{"compound": "Al1 N3 Sc1 Y1", "space_group": "P3m1, trigonal", "method": "DFT-PBEsol", "bulk modulus [GPa]": 203}
{"compound": "Ba1 Ge2", "space_group": "P-3m1, trigonal", "method": "PET-OMAD-S (machine-learned potential)", "bulk modulus [GPa]": 45}
{"compound": "Hg1 K4 P2", "space_group": "R-3m, rhombohedral", "method": "PET-OMAD-S (machine-learned potential)", "bulk modulus [GPa]": 18}
{"compound": "A15 V3Sb", "method": "PET-OMAD-S (machine-learned potential)", "bulk modulus [GPa]": 177}